Calculated properties

compound & system & functional & remark & average bond length d_avg in cation layer 1 counted from the face on the positive side of the polarization [Å] & average bond length d_avg in cation layer 2 counted from the face on the positive side of the polarization [Å] & average bond length d_avg in cation layer 3 counted from the face on the positive side of the polarization [Å] & average bond length d_avg in cation layer 4 counted from the face on the positive side of the polarization [Å] & average bond length d_avg in cation layer 5 counted from the face on the positive side of the polarization [Å] \\
\hline
a free-standing (111) film of 5 cation layers cut from polar orthorhombic (Pca21) HfO2 & polar axis c, with 1 H2O taken up on each face per 45 Å² cell & r2SCAN+rVV10 & not checked against measurements & 2.106 & 2.123 & 2.121 & 2.121 & 2.112 \\